Calculated properties

compound; method; remark; substitution energy (Si taken from solid Si, Ru returned to solid Ru) [eV]
Si_Ru defect 4.6 Å below the Ru(10-10) surface; rev-vdW-DF2; this method missed its lab check on pure metals; -0.29